Computed values

Within rev-vdW-DF2 with HSE06 band edges, a substitutional Sr impurity at the Si site (SrSi) in β-N4Si3 (space group P6_3/m, #176) (Δμ_i = 0 for all elements, relative to the elemental phases) (remark: not converged with the cell's size; not checked against measurements) is found to have a formation energy with Fermi level in mid gap of 4.13 eV and a most stable charge with Fermi level in mid gap of -2 e.